DFT results

We ran rSCAN on Si2SeO3 (C2) (remark: doubtful: it includes the strain energy of another functional's geometry) and found that its mixing energy relative to SiO2 and SiSe2 in the I-42d structure is 90.92 meV per atom.